Calculated properties

Formula; System; Functional; Remark; Result
OH-terminated α-cristobalite SiO2(101) with 4.9 single Si-OH groups per nm²; band of the Hf-O stretch of OH bonded to Hf (one mode per cell) at the reacting site after the step O-Hf(NEtMe)(OH)2* + H2O → O-Hf(OH)3* + HNEtMe (earlier: Hf(NEtMe)4 binds at O-H and loses NEtMe as HNEtMe, then H2O replaces the grafted group's NEtMe with OH, releasing HNEtMe (twice)), A_cell = 1.6 nm²; GGA-PBEsol; "not checked against measurements; the product may have lower forms; rough, from few k-points"; per-cell infrared absorption intensity summed over x and y in the surface plane 180 km/mol
β-Si3N4(0001) with 6.0 NH2/nm² and 6.0 NH/nm²; "band of the Si-C stretch of CH3 bonded to Si (the lower in wavenumber of 2 such; one mode per cell) at the reacting site after the step N-H* + SiMe2(NMe2)2 → N-SiMe(NMe2)2* + CH4, A_cell = 1.5 nm²"; r2SCAN+rVV10; "not checked against measurements; the product may have lower forms"; infrared intensity I⊥ (per cell, field perpendicular to the surface plane) 4.5 km/mol
otherwise H-covered Si(110); "band of the Si-H stretch of SiH bonded to three Si (the lower in wavenumber of 2 such; one mode per cell) at the reacting site after the step SiH3CH3(g) → SiH3* + CH3* (at two bonded surface atoms (bare Si and bare Si)), 1.3 nm² cell"; rev-vdW-DF2; "not checked against measurements; the product may have lower forms"; infrared intensity I⊥ (per cell, field perpendicular to the surface plane) 6.3 km/mol